Simulation summary

Formula & Symmetry & Method & Remark & Energy of mixing from Mg3Si2 and Mg3Ge2 in the P4/mbm structure [meV/atom] \\
\hline
Mg6Si3Ge & Amm2 & LDA & doubtful: it includes the strain energy of another functional's geometry & 2.220 \\